## molybdenum ditelluride (MoTe2), two-dimensional crystal, bilayer, 0° twist, Te at the hollow site
PBE results
remark: doubtful
electron affinity: 3.7 eV

## trigonal Nb2TiMoN4 [P-3m1], (1+1) SL
MACE-MPA-0 (machine-learned potential) results
shear modulus (Hill average): 163.8 GPa
Young's modulus (Hill average): 425.9 GPa
elastic constant C11: 565.8 GPa
elastic constant C12: 233.3 GPa
elastic constant C13: 227.8 GPa
elastic constant C33: 701.2 GPa

## HfGeZr2O8 [P1], 2 + 2 superlattice
SevenNet-l3i5 (machine-learned potential) results
volume: 12 Å³/atom

## monoclinic Au3CuSb4 [P2/m]
r²SCAN+rVV10 results
calculated band gap: 0.0 eV

## ZnCCo3 [Pm-3m]
PBE results
density of states within about 0.4 eV of the Fermi level: 0.928 states/eV per atom
spin polarisation near the Fermi level: -28.72 %
largest spin moment on one atom: 0.397 μB

## tetragonal HfZrGeSiO8 [I-4], (1+1) SL
PBEsol results
remark: doubtful
hole mass (harmonic mean over directions): 1.489 m_e

## Cu2CoSn [Cmcm]
PBEsol results
density of states within about 0.4 eV of the Fermi level: 0.720 states/eV per atom

## cadmium fluoride (CdF2), two-dimensional crystal, 2L, parallel, top-layer F over bottom-layer Cd
HSEsol results
calculated band gap: 5.4 eV

## tetragonal Zr2SnSiO8 [I-4m2]
MACE-MPA-0 (machine-learned potential) results
bulk modulus: 192 GPa

## B3 aluminum phosphide
PBEsol results
volume: 21 Å³/atom

## tetragonal YRhAs [I41md]
LDA results
remark: doubtful: it includes the strain energy of another functional's geometry
formation energy: -1.1 eV/atom

## monoclinic Zr2S3Te [C2]
GW (G0W0 from PBE) results
calculated band gap: 2.4 eV

## GaS, sheet
rev-vdW-DF2 results
ionization potential: 6.4 eV

## anatase-type zirconia [I41/amd]
GW (G0W0 from PBEsol) results
calculated band gap: 5.7 eV
experiment: ZrO2 (phase not stated): band gap 5.8 eV (indirect)

## silver (Ag)
PBEsol results
Drude plasma energy (mean over directions): 9.224 eV
resistivity times mean free path, ρλ (mean over directions): 8.329 10⁻¹⁶ Ω m²
experiment: plasma energy 8.81 eV

## KNaH2O2 [Pm]
PBEsol results
highest zone-centre vibration of the computed cell: 3687 cm⁻¹